At the PET-OMat-S (machine-learned potential) level, CaYLi2Pb2 (P-3m1) shows an elastic stiffness c44 of 25.43 GPa, a ν (Hill average) of 0.192, a polycrystalline P-wave velocity of 3.457 km s⁻¹, a speed of sound (shear waves, polycrystal) of 2.134 km s⁻¹ and an elastic Debye temperature θ$_D$ of 238.3 K.
According to PBEsol, Ag$_3$Zn (Pm$\bar{3}$m, No. 221) has an elastic stiffness c44 of 53.22 GPa, a ν (Hill average) of 0.367, a polycrystalline P-wave velocity of 3.997 km s⁻¹, a speed of sound (shear waves, polycrystal) of 1.829 km s⁻¹ and an elastic Debye temperature θ$_D$ of 243.7 K.
At the PET-OMAD-S (machine-learned potential) level, ordered In$_{0.4}$Ga$_{0.2}$Al$_{0.4}$N (I$\bar{4}$m2, No. 119) shows an elastic stiffness c44 of 99.81 GPa, a ν (Hill average) of 0.299, a theoretical Vickers hardness (H$_v$, empirical model) of 11.50 GPa, a polycrystalline P-wave velocity of 6.880 km s⁻¹, a speed of sound (shear waves, polycrystal) of 3.682 km s⁻¹ and an elastic Debye temperature θ$_D$ of 527.3 K.
According to PET-OMat-S (machine-learned potential), Co$_7$Rh (P$\bar{6}$m2, No. 187) has an elastic stiffness c44 of 79.26 GPa, a ν (Hill average) of 0.253, a polycrystalline P-wave velocity of 5.354 km s⁻¹, a speed of sound (shear waves, polycrystal) of 3.080 km s⁻¹ and an elastic Debye temperature θ$_D$ of 453.3 K.
At the PET-OMat-S (machine-learned potential) level, InLu$_2$NSc (P4/mmm, No. 123) (with the lattice vectors of Y$_2$ScInN) shows an elastic stiffness c44 of 71.77 GPa, a ν (Hill average) of 0.176, a polycrystalline P-wave velocity of 4.372 km s⁻¹, a speed of sound (shear waves, polycrystal) of 2.741 km s⁻¹ and an elastic Debye temperature θ$_D$ of 326.1 K.
According to SevenNet-l3i5+D3(BJ) (machine-learned potential), NaO$_6$ScTi$_2$ (R3, No. 146) has an elastic stiffness c44 of 38.95 GPa, a ν (Hill average) of 0.332, a polycrystalline P-wave velocity of 7.240 km s⁻¹, a speed of sound (shear waves, polycrystal) of 3.633 km s⁻¹ and an elastic Debye temperature θ$_D$ of 545.2 K.
According to PET-OMat-S (machine-learned potential), Al$_2$CuNi (P4/mmm, No. 123) has an elastic stiffness c44 of 100.3 GPa, a ν (Hill average) of 0.321, a polycrystalline P-wave velocity of 6.030 km s⁻¹, a speed of sound (shear waves, polycrystal) of 3.098 km s⁻¹ and an elastic Debye temperature θ$_D$ of 444.1 K.
According to PET-OMAD-S (machine-learned potential), Tl2S (P-3m1) has an elastic stiffness c44 of 15.86 GPa, a ν (Hill average) of 0.330, a polycrystalline P-wave velocity of 1.921 km s⁻¹, a speed of sound (shear waves, polycrystal) of 0.967 km s⁻¹ and an elastic Debye temperature θ$_D$ of 104.7 K.
At the PET-OMat-S (machine-learned potential) level, Pt$_6$SnTa (P4/mmm, No. 123) shows an elastic stiffness c44 of 51.01 GPa, a ν (Hill average) of 0.367, a polycrystalline P-wave velocity of 3.935 km s⁻¹, a speed of sound (shear waves, polycrystal) of 1.806 km s⁻¹ and an elastic Debye temperature θ$_D$ of 238.5 K.
According to PET-OMAD-S (machine-learned potential), LaSn$_2$Ta$_2$ (I4/mmm, No. 139) has an elastic stiffness c44 of 71.15 GPa and a ν (Hill average) of 0.329.
According to r²SCAN, CdNi$_2$Sc (Fm$\bar{3}$m, No. 225) has an elastic stiffness c44 of 69.02 GPa and a ν (Hill average) of 0.372.
According to PET-OMat-S (machine-learned potential), BaNiPb$_3$ (I4mm, No. 107) (with the lattice vectors of BaPdPb$_3$) has an elastic stiffness c44 of 13.19 GPa, a ν (Hill average) of 0.304, a polycrystalline P-wave velocity of 2.497 km s⁻¹, a speed of sound (shear waves, polycrystal) of 1.326 km s⁻¹ and an elastic Debye temperature θ$_D$ of 140.4 K.
According to SevenNet-l3i5 (machine-learned potential), GeTaV (I4/mmm, No. 139) has an elastic stiffness c44 of 60.07 GPa and a ν (Hill average) of 0.404.
According to PET-OMat-S+D3(BJ) (machine-learned potential), Al3As2Sb (P31m) has an elastic stiffness c44 of 28.77 GPa, a ν (Hill average) of 0.275, a theoretical Vickers hardness (H$_v$, empirical model) of 5.270 GPa, a polycrystalline P-wave velocity of 5.345 km s⁻¹, a speed of sound (shear waves, polycrystal) of 2.977 km s⁻¹ and an elastic Debye temperature θ$_D$ of 338.5 K.
According to SevenNet-0+D3(BJ) (machine-learned potential), Ba2CaS3 (P-3m1) has an elastic stiffness c44 of 34.15 GPa, a ν (Hill average) of 0.288, a polycrystalline P-wave velocity of 4.652 km s⁻¹, a speed of sound (shear waves, polycrystal) of 2.540 km s⁻¹ and an elastic Debye temperature θ$_D$ of 275.0 K.
According to MACE-MPA-0 (machine-learned potential), Ge$_2$SiSn$_3$ (P3m1, No. 156) has an elastic stiffness c44 of 13.60 GPa, a ν (Hill average) of 0.356, a theoretical Vickers hardness (H$_v$, empirical model) of 2.416 GPa, a polycrystalline P-wave velocity of 3.745 km s⁻¹, a speed of sound (shear waves, polycrystal) of 1.769 km s⁻¹ and an elastic Debye temperature θ$_D$ of 193.7 K.
According to PET-OMat-S (machine-learned potential), IrPd$_3$Y$_2$ (R$\bar{3}$m, No. 166) has an elastic stiffness c44 of 43.89 GPa, a ν (Hill average) of 0.337, a polycrystalline P-wave velocity of 4.384 km s⁻¹, a speed of sound (shear waves, polycrystal) of 2.172 km s⁻¹ and an elastic Debye temperature θ$_D$ of 273.5 K.
At the PBEsol level, Ga$_3$Ti$_4$V (I4/mmm, No. 139) shows an elastic stiffness c44 of 98.99 GPa, a ν (Hill average) of 0.329, a polycrystalline P-wave velocity of 5.780 km s⁻¹, a speed of sound (shear waves, polycrystal) of 2.918 km s⁻¹ and an elastic Debye temperature θ$_D$ of 395.0 K.
At the PET-OMat-S (machine-learned potential) level, Al$_3$Cd$_2$CrO$_8$ (R$\bar{3}$m, No. 166) shows an elastic stiffness c44 of 60.60 GPa, a ν (Hill average) of 0.319, a polycrystalline P-wave velocity of 7.140 km s⁻¹, a speed of sound (shear waves, polycrystal) of 3.680 km s⁻¹ and an elastic Debye temperature θ$_D$ of 549.5 K.
At the MACE-MPA-0 (machine-learned potential) level, Al$_3$Ni$_4$Ti (I4/mmm, No. 139) shows an elastic stiffness c44 of 97.06 GPa, a ν (Hill average) of 0.344, a polycrystalline P-wave velocity of 6.315 km s⁻¹, a speed of sound (shear waves, polycrystal) of 3.083 km s⁻¹ and an elastic Debye temperature θ$_D$ of 445.4 K.
According to PET-OMat-S (machine-learned potential), FeSn5 (I4/mcm) has an elastic stiffness c44 of 9.84 GPa, a ν (Hill average) of 0.363, a polycrystalline P-wave velocity of 3.137 km s⁻¹, a speed of sound (shear waves, polycrystal) of 1.454 km s⁻¹ and an elastic Debye temperature θ$_D$ of 167.8 K.
According to PET-OMat-S+D3(BJ) (machine-learned potential), AlBN2 (P3m1) has an elastic stiffness c44 of 126.2 GPa, a ν (Hill average) of 0.262, a theoretical Vickers hardness (H$_v$, empirical model) of 21.39 GPa, a polycrystalline P-wave velocity of 11.49 km s⁻¹, a speed of sound (shear waves, polycrystal) of 6.522 km s⁻¹ and an elastic Debye temperature θ$_D$ of 1070 K.
At the MACE-MPA-0 (machine-learned potential) level, Al$_6$CuRu$_3$ (P3m1, No. 156) shows an elastic stiffness c44 of 55.05 GPa, a ν (Hill average) of 0.295, a polycrystalline P-wave velocity of 6.197 km s⁻¹, a speed of sound (shear waves, polycrystal) of 3.341 km s⁻¹ and an elastic Debye temperature θ$_D$ of 444.4 K.
At the SevenNet-0 (machine-learned potential) level, Cl$_3$CsLi$_2$ (P$\bar{4}$m2, No. 115) (with the lattice vectors of CsLi$_2$Br$_3$) shows an elastic stiffness c44 of 3.40 GPa, a ν (Hill average) of 0.161, a polycrystalline P-wave velocity of 2.175 km s⁻¹, a speed of sound (shear waves, polycrystal) of 1.382 km s⁻¹ and an elastic Debye temperature θ$_D$ of 143.4 K.